DFT results

At the HSE06 level, a neutral interstitial B atom (B_i) in LaRhSn3 intermetallic (I4mm, tetragonal) (relative to the pure elements, supercell of 25 atoms) (remark: doubtful: it includes the strain energy of another functional's geometry) shows a formation enthalpy of 2.26 eV.

According to r²SCAN, zirconium oxide (Zr2O) (P-3m1, trigonal) has a lattice parameter a of 3.275 Å and a length of lattice vector c of 5.197 Å.

According to LDA, C2P2TiV3 (11-20) (P3m1, trigonal) (t_film = 6.1 Å) has a DOS near E_F (about ±0.2 eV) of 0.707 states/eV per atom.

According to HSEsol, a film with its surfaces parallel to the (110) planes of V2MoMn intermetallic (≈8 Å thick, Mn → Hf substitution at the outermost Mn sites) has a computed band gap E_g of 0.00 eV.

According to r²SCAN+SOC, Ta substituting for Ti (14-fold site) in Ti3NbMn4 (Pmmm) (1 in 12) has a DOS near E_F (about ±0.4 eV) of 0.971 states/eV per atom.

According to BEEF-vdW, Ba5Ca (P-62m) has a DOS near E_F (about ±0.4 eV) of 1.732 states/eV per atom.

At the r²SCAN level, Mg substituting for Zn in Ba4ZnIn2 (I4/mmm) (1 in 4) shows a lattice parameter a of 8.508 Å, a length of lattice vector c of 8.293 Å, an average nearest-neighbor distance at the 8-coordinate dopant site of 3.768 Å and a lattice volume change on a per-atom basis of 1.232 %.

At the PET-OMat-S (machine-learned potential) level, La substituting for Sr in Sr-åkermanite (Sr2MgSi2O7) (P-421m) (1 in 8) shows an energy of substitution of -0.33 eV.